[vdW-DF-cx] AlB2P2As (Imm2, No. 44), -3% uniaxial strain along [010], other dimensions held: calculated minimum direct energy gap = 0.383 eV
[PET-MAD-S 1.6 (machine-learned potential)] MgHfSi (P63/mmc, No. 194): C44 = 88.90 GPa, Hill-averaged Poisson ratio = 0.247, vL (polycrystal) = 5.079 km s⁻¹, transverse sound velocity vt of the polycrystalline aggregate = 2.946 km s⁻¹, ΘD (elastic) = 374.6 K